Computed values

r²SCAN on HSE06 geometries predicts that a complex of magnesium on the silicon site and interstitial hydrogen in 4H-SiC (4H polytype, charge 0, spin 1/2, on the quasi-cubic site of Si, about C1 symmetry, nucleus: Si with 4 C at 1.85 to 1.89 Å, 1.85 Å from the atom with the most spin, the lower in isotropic coupling's size of 2 such) has a net unpaired spin inside the atomic Voronoi polyhedron of -0.001 electrons.
DD-PBE0 on HSE06 geometries predicts that interstitial manganese in diamond cubic Si (charge 0, spin 3/2, about C3v symmetry, nucleus: Mn with 10 Si at 2.42 to 2.79 Å, part of the defect and with the most spin) has a net unpaired spin inside the atomic Voronoi polyhedron of 3.096 electrons.
PBEsol on HSE06 geometries predicts that a complex of magnesium on the silicon site and interstitial fluorine in quartz (SiO2) [P3221, #154] (charge -2, spin 1/2, about C1 symmetry, nucleus: F with 1 Si at 1.77 Å and 1 Mg at 2.09 Å, part of the defect, 2.09 Å from the atom with the most spin) has a net unpaired spin inside the atomic Voronoi polyhedron of 0.142 electrons.
r²SCAN on HSE06 geometries predicts that chromium on the silicon site in β-Si3N4 [P63/m, #176] (charge +1, spin 1/2, about Cs symmetry, nucleus: Cr with 4 N at 1.77 to 1.79 Å, part of the defect and with the most spin) has a net unpaired spin inside the atomic Voronoi polyhedron of 1.113 electrons.